A (11-20) slab of BiSbTe3 [R3m, No. 160] was studied in RPBE, where its oxygen adsorption energy calculated with the RPBE functional equals 1.65 eV.

A (101) slab of MnP-type tungsten monophosphide [Pnma, No. 62] was studied in RPBE, where its oxygen adsorption energy calculated with the RPBE functional equals -0.71 eV.

Within RPBE, a (151) slab of Pd8P [Cmmm, No. 65] is found to have an oxygen adsorption energy calculated with the RPBE functional of 0.82 eV, a sulfur adsorption energy calculated with the RPBE functional of -1.30 eV and an oxygen adsorption energy minus sulfur adsorption energy calculated with the RPBE functional of 2.12 eV.

Within RPBE, a (001) slab of Ba2PtAg [Amm2, No. 38] is found to have an oxygen adsorption energy calculated with the RPBE functional of -0.74 eV.

A (103) slab of ZrNi2Si2 [I4/mmm, No. 139] was studied in RPBE, where its oxygen adsorption energy calculated with the RPBE functional equals -1.38 eV, its DFT-RPBE CO adsorption energy equals -1.26 eV and its RPBE adsorption energy of O relative to that of CO equals -0.13 eV.